Calculated properties

Calculations on an In atom (with a share of the trapped electrons; neighbours O at 2.12, 2.14, 2.21 and 2.33 Å; nearest metal In at 2.91 Å; 1.77 Å from the defect) at an O vacancy (charge 0; the missing O was bonded to 2 In and 1 Ga; nearest metals In at 1.3 Å, In at 1.8 Å, Ga at 2.9 Å, Zn at 3.3 Å and Zn at 3.5 Å) in amorphous oxide with a metal composition of In:Ga:Zn = 1:3:2 with LAK on r2SCAN geometries (remark: such values missed their lab check, which had only other elements; a learned potential made the glass) yield a quadrupole coupling C_Q of ¹¹⁵In of -186 MHz and a field-gradient asymmetry η of 0.86.
Calculations on a bilayer of SnSSe (Se-Sn-S from the bottom) on ZrS2 in AbC BcA stacking (sites lettered from the bottom, anions in capitals, strained to a common lattice) with HSE06 on r2SCAN+rVV10 geometries (remark: not checked against measurements) yield a calculated band gap of 1.36 eV.
With optB86b-vdW, we obtain for an antiparallel bilayer of GaSe-type InS on SnSe2 midway between AbC AccA and AbC BaaB stacking (stacking notation starts at the bottom, capitals mark anions, common in-plane lattice imposed on the layers) (remark: not checked against measurements) an electrostatic potential step (vacuum above minus below) of -1.6 mV.
Calculations on substitutional Na in germanium (q = -3, Na relaxed off-site to a vacancy–interstitial-like geometry, no electron–phonon scattering, defect density 1e20 cm⁻³) with r2SCAN + T-matrix and Boltzmann transport (remark: this method missed its lab check on dopants that give free carriers; rough, as an atom is too loosely held to be harmonic) yield a lattice thermal conductivity at 300 K (with only the defect's mass change) of 53.7 W/(m K) and a lattice thermal conductivity at 300 K (with only the defect's force-constant change) of 23.6 W/(m K).
With r²SCAN, we obtain for a Hf-for-Ge substitution next to a Si-for-Ge substitution in hexagonal germania (charge 0, C1 symmetry, local vibrational mode: the highest of 9) (remark: its lab check passed, but had no case like this; may lie within the host's longitudinal optical band) a harmonic wavenumber of 1042 cm-1, a harmonic wavenumber (³⁰Si in place of ²⁸Si at the defect's Si) of 1033 cm-1 and a harmonic wavenumber (¹⁸O in place of ¹⁶O at an O 1.62 Å from the defect's Si) of 1034 cm-1.
Calculations on the reaction Si-CH3 + CH3OH → Si-OCH3 + CH4 of one molecule with one Si-CH3 bond in carbon-doped oxide (SiCOH) with one CH3 per Si (amorphous Si22C22O33H66 model) (at one 1.85 Å bond picked for a low product, with the attacked Si bonded to 3 O and 1 C, and the leaving C to 3 H and 1 Si at angles of 111°, 111° and 112° to the bond, with the molecule beside it, before it reacts) with r2SCAN+rVV10 (remark: the glass is a bond-switching model) yield a distance from the attacked Si to the leaving C of 1.83 Å, a distance from the attacked Si to the molecule's O of 4.29 Å, a distance from the molecule's O to the transferred H of 0.97 Å and a distance from the leaving C to the transferred H of 3.26 Å.
Calculations on one C atom on free-standing pristine monolayer 1H-WS2 with HSE06-D3(BJ) on r2SCAN+rVV10 geometries (remark: r2SCAN+rVV10 missed the one such barrier measured; the top is a crossing of two spin states, not a saddle; partly strain, at r2SCAN+rVV10's lattice constant) yield an energy relative to the free atom (at the transition state for passing through) of -0.70 eV.
Calculations on an In atom (bonded to 6 O; 3.99 Å from the defect) at interstitial H (charge -1; as H on metal; nearest metals In at 1.8 Å, In at 1.9 Å, In at 2.9 Å, In at 3.0 Å and Ga at 3.7 Å) in amorphous In-Ga oxide (In:Ga = 2:1) with r²SCAN (remark: such values missed their lab check, which had only other elements; a learned potential made the glass; usually not the lowest form at this charge) yield a quadrupole coupling C_Q of ¹¹⁵In of -232 MHz and a field-gradient asymmetry η of 0.48.
With r2SCAN+rVV10, we obtain for a Pd-for-Mo substitution in 2H-molybdenum diselenide (remark: this charge state isn't settled) a distance from the Pd atom to its nearest neighbour, Se (charge +1) of 2.43 Å and a displacement of the Pd atom from the lattice site (charge +1) of 0.52 Å.
With r2SCAN+rVV10 on rev-vdW-DF2 geometries, we obtain for an ordered monolayer of the phosphonic acid C2H7O3P (R-PO(OH)2 → RPO3H* + ½ H2, R = ethyl) on pristine Au(111) (coverage 3.92 molecules nm⁻², 2 per surface cell) (remark: not checked against measurements; without the herringbone reconstruction) a reaction energy per molecule (from the uncoated surface and the gas, negative if favourable) of -0.66 eV and a work function of the uncoated surface of 5.30 eV.
With r²SCAN, we obtain for I trapped at a vacancy of Hf in HfN (space group Fm-3m) (I next to 6 N and 12 Hf) (remark: rough, from a coarse k-mesh) a relaxation volume of 15.4 Å³.
Calculations on an O atom (bonded to 3 Ga; 2.75 Å from the defect) at an O vacancy holding one H (charge -1; as H on metal; the missing O was bonded to 2 In and 1 Ga; nearest metals Ga at 1.6 Å, In at 2.4 Å, In at 2.5 Å, Ga at 3.2 Å and Ga at 3.4 Å) in amorphous indium gallium oxide with an atomic In:Ga ratio of 1:2 with HSE06 on r2SCAN geometries (remark: such values missed their lab check; a learned potential made the glass; metals trap two of the electrons, and in HSE06 such forms are almost never as stable as charge +1; includes a lasting rearrangement of the glass) yield a quadrupole coupling C_Q of ¹⁷O of 5.86 MHz.
Calculations on a free-standing 3.03 nm thick (111) film of OsAl (space group Pm-3m) (35 atomic layers, both faces Al-terminated) with r²SCAN yield a relaxed interlayer spacing (layers 1 and 2 from the top) of 0.776 Å, a relaxed interlayer spacing (layers 2 and 3 from the top) of 0.833 Å and a relaxed interlayer spacing (layers 3 and 4 from the top) of 0.934 Å.
Calculations on a Ge-for-Y substitution next to a Hf-for-Y substitution in cubic yttria (charge -1, spin 1/2, on the Y site with 6 O at a mean 2.28 Å and the Y site with 6 O at a mean 2.28 Å, about C1 symmetry, nucleus: Hf with 6 O at 1.97 to 2.22 Å, part of the defect, 3.86 Å from the atom with the most spin) with HSE06 (remark: the isotropic part lacks core polarization) yield a principal ¹⁷⁷Hf hyperfine value (smallest in size) of -0.67 MHz, a principal ¹⁷⁷Hf hyperfine value (middle in size) of -0.82 MHz and a principal ¹⁷⁷Hf hyperfine value (largest in size) of -0.87 MHz.
With PBEsol on rescaled r2SCAN geometries, we obtain for a free-standing 1.05 nm thick (0001) film of vanadium disilicide (space group P6222, no. 180) (number of atomic layers N = 5) a density of states at the Fermi level of 0.688 states/(eV atom).
With RPBE ΔSCF on r2SCAN+rVV10 geometries, we obtain for a C atom (in C6H14NSi; bonded to 3 H and C; one of 4 alike) of reacted SiH3(NiPr2) (split into C6H14NSi (on Pt) and 3 × H (on Pt)) on pristine Pt(111) (adsorbed at an areal density of 0.94/nm²) (remark: not checked against measurements; other products may be lower) a core-level C 1s binding-energy shift (relative to C bonded to 3 H and C in gaseous SiH3(NiPr2), after adding the adsorbate-free surface's work function) of -0.32 eV.
Calculations on diffusion of the pair of substitutional Cu and a vacancy on N sites along the Σ13 (510)[001] symmetric tilt grain boundary in rock-salt TiN with r²SCAN (remark: not checked against measurements; a path might leave an antisite behind) yield a migration barrier (along [1-50]) of 5.72 eV, a migration barrier in the easiest direction minus the bulk's of -0.22 eV and a migration barrier in the easiest direction minus the bulk's, plus the segregation energy of -4.45 eV.
Calculations on a surface Al atom (bonded to 9 Al, and to Pt of the adsorbate; level with the adsorbate-free surface's top heavy atom) beside reacted Pt(MeCp)Me3 (split into C3H9Pt (on Al) and C6H7 (on Al)) on pristine Al(111) (adsorbed at an areal density of 0.91/nm²) with r2SCAN ΔSCF on r2SCAN+rVV10 geometries (remark: its lab check passed, but had no case like this; other products may be lower) yield a core-level Al 2p3/2 binding energy (from the Fermi level, calibrated to one measured line) of 72.70 eV, a core-level Al 2p3/2 binding-energy shift (relative to the substrate's own line) of 0.05 eV, an initial-state part of the Al 2p3/2 shift (relative to the substrate's own line) of 0.03 eV and a final-state (screening) part of the Al 2p3/2 shift (relative to the substrate's own line) of 0.02 eV.
With DD-RSH-CAM, we obtain for Cr in an interstitial position in monoclinic arsenic selenide (remark: the guest may have taken a host atom's site) a distance from the Cr atom to its nearest neighbour, Se (charge -2) of 2.52 Å.
Calculations on K on Al's site in Mo3Al (space group Pm-3n) with PBEsol on r2SCAN geometries (remark: not checked against measurements) yield a solution energy (against bulk K and bulk Al) of 8.25 eV.
Calculations on a C atom (in C2H6ClO3Si; bonded to 3 H and O) of the adsorbed product of the step O-SiMe2Cl* + O3 → O-SiMeCl(OOOMe)* (earlier: SiMe2Cl2 binds at O-H and loses Cl as HCl) on α-cristobalite SiO2(101) with 4.9 single silanols per nm² (coverage 0.61 per nm²) with HSE06 ΔSCF on r2SCAN+rVV10 geometries (remark: its lab check passed, but had no case like this; the product may have lower forms) yield a core-level C 1s binding energy (from the vacuum level of the adsorbate-free surface, calibrated to one measured line) of 292.35 eV.
Calculations on Ga migration by the interstitial mechanism in Mo2C (space group Pbcn) (axes a < c < b) with RPBE on r2SCAN geometries (remark: not checked against measurements) yield a migration barrier (along [001]) of 1.26 eV, a migration barrier (in all three dimensions) of 2.12 eV and a solution energy at the highest saddle (against bulk Ga) of 5.89 eV.
With HSE06, we obtain for a B-for-O substitution in corundum (aluminum oxide) (each chemical potential set to the energy per atom of the pure element) (remark: not checked against measurements) a most stable charge with Fermi level in mid gap of 3 e and a formation energy with Fermi level at valence band top (charge +3) of -1.63 eV.
With r²SCAN, we obtain for an O atom (bonded to 4 In; 3.00 Å from the defect) at an O vacancy (charge +2; the missing O was bonded to 4 In; nearest metals In at 2.3 Å, In at 2.7 Å, In at 2.7 Å, In at 2.8 Å and In at 3.4 Å) in amorphous In-Zn oxide (In:Zn = 5:1) (remark: not checked against measurements; a learned potential made the glass; without the cell's charged background, about 0.2 eV higher per unit of positive charge; with the core hole its sign may differ) an initial-state O 1s binding-energy shift (relative to its element's mean in the defect-free film) of 0.53 eV and an initial-state O 1s binding-energy shift (relative to the same atom without the defect) of 0.32 eV.
Calculations on the reaction Rh(C2H4)2(acac)* → Rh(C2H4)2* + acac* on Rh(211) precovered with 11.2 B per nm² (1.78 nm² cell, acac: acetylacetonate) with optB88-vdW//rev-vdW-DF2 (remark: the same calculation in rev-vdW-DF2 missed its lab check on clean surfaces' barriers; it binds differently on the clean surface) yield an energy of the transition state less that on the clean surface, both relative to the gas of 0.02 eV.
Calculations on a free-standing 1.49 nm thick (110) film of purple gold (space group Fm-3m, no. 225) (7-layer slab at 300 K, current in the [1-10] direction) with RPBE on rescaled r2SCAN geometries (remark: not checked against measurements) yield a ballistic conductance per width of 13.0 G₀/nm, a ballistic conductance per cross-sectional area of 0.669 ×10¹⁵ S/m², a ratio to the bulk's ballistic conductance per area of 0.958 and a ratio to the bulk's conductivity (at the same constant relaxation time) of 0.762.
With HSE06 ΔSCF on r2SCAN geometries, we obtain for a Ga atom (with a share of the trapped electrons; neighbours O at 1.89, 1.90 and 1.94 Å; nearest metal Ga at 2.49 Å; 1.51 Å from the defect) at an O vacancy (charge 0; the missing O was bonded to 3 Ga; nearest metals Ga at 1.5 Å, Ga at 1.5 Å, Ga at 2.4 Å, Ga at 2.9 Å and Ga at 3.3 Å) in amorphous gallium zinc oxide with an atomic Ga:Zn ratio of 5:1 (remark: not checked against measurements; a learned potential made the glass) a core-level Ga 2p binding-energy shift (relative to its element's mean in the defect-free film) of -0.80 eV.
Calculations on an O atom (neighbours Zn at 1.93 Å (which has 4 O), Zn at 2.04 Å (4 O), Zn at 2.07 Å (4 O), In at 2.18 Å (5 O)) in amorphous indium zinc oxide with an atomic In:Zn ratio of 1:5 (quenched sample no. 3, free of defects, convolved with a 1 eV broadening function, energies calibrated on the observed peak of ZnO) with r2SCAN with half a core hole (remark: such values missed their lab check; a learned potential made the glass) yield an onset of the O K-edge absorption (where the cross-section reaches 0.25 Mb) of 531.30 eV, a centroid of the O K-edge absorption (over 528 to 548 eV) of 538.74 eV, a peak energy of the O K-edge absorption (1st of 5 peaks) of 533.3 eV, a peak energy of the O K-edge absorption (2nd of 5 peaks) of 537.7 eV, a peak energy of the O K-edge absorption (3rd of 5 peaks) of 540.8 eV and a peak energy of the O K-edge absorption (4th of 5 peaks) of 542.9 eV.
With RPBE ΔSCF on r2SCAN+rVV10 geometries, we obtain for a Cl atom (bonded to 3 Mo of the surface; one of 4 alike) of reacted GeCl4 (split into Ge (on Mo) and 4 × Cl (on Mo)) on pristine Mo(110) (adsorbed at an areal density of 0.89/nm²) (remark: not checked against measurements; other products may be lower) a core-level Cl 2p3/2 binding-energy shift (relative to Cl bonded to Ge in gaseous GeCl4, after adding the adsorbate-free surface's work function) of -2.63 eV.
Calculations on the gas-phase dissociative electron attachment e⁻ + CrO2(OH)(OiPr) → CrO2(OiPr) + OH⁻ with B2GP-PLYP-D3(BJ)//ωB97X-D3(BJ) (remark: not checked against measurements; the double hybrid and the other functionals disagree; spin-contaminated) yield a thermochemical threshold energy at 0 K of 4.41 eV.
With r2SCAN+rVV10, we obtain for Co/Rh(2 ML)/Cu(111) (single adatom, pseudomorphic film) (remark: probably depends on the cell's size; the slab's magnetism may be an artefact; the added element's arrangement is assumed) a distance to the nearest Rh atom (at its lowest site) of 2.46 Å, a height above the clean surface's outermost atom (at its lowest site) of 1.53 Å, a Bader charge (at its lowest site) of 0.43 e and a magnitude of its Hirshfeld spin moment (at its lowest site) of 2.35 μB.
Calculations on Cd on Ti's site in tetragonal SrTiO3 (space group I4/mcm) (net spin 1 μB at charge -1 and 0 μB at charge -2) with HSE06 (remark: one charge is never the lowest (negative U); depends on the cell's size; may include a distortion of the host itself; such barriers missed their lab check, and real ones can be far lower) yield a classical capture barrier from the configuration-coordinate curves (electron capture at charge -1) of 0.36 eV.